Calculated properties

At the rev-vdW-DF2 level, the band of the Hf-N stretch of N bonded to two C and Hf (mixed with the N-C stretch of CH2 bonded to C and N; the 2nd highest in wavenumber of 3 such; one mode per cell) at the reacting site after the step O-H* + Hf(NEtMe)4 → O-Hf(NEtMe)3* + HNEtMe on (101) surface of α-cristobalite SiO₂ with 4.9 Q³ silanols/nm² (1.6 nm² surface cell) (remark: not checked against measurements; the product may have lower forms) shows a per-cell infrared absorption intensity for light polarized normal to the surface of 1.9 km/mol.